CH3O on EtCp-precovered Ir(211) (1.6 EtCp/nm²), surface cell area 1.82 nm²
functional: RPBE//rev-vdW-DF2
remark: the same calculation in rev-vdW-DF2 missed its lab check on clean surfaces
formation energy (against CH4(g), H2O(g) and H2(g)): 1.13 eV